B2 C4 Sr1 (Cmcm) by r2SCAN -> volume 12.3 A^3/atom
Mo1 N1 Re1 (P6$_3$mc) by r2SCAN -> volume 11.7 A^3/atom
CrTaF7 (Imma) by r2SCAN+rVV10 -> volume 15.7 A^3/atom
Ag1 Pd2 Si1 (P4/mmm) by r2SCAN -> volume 14.8 A^3/atom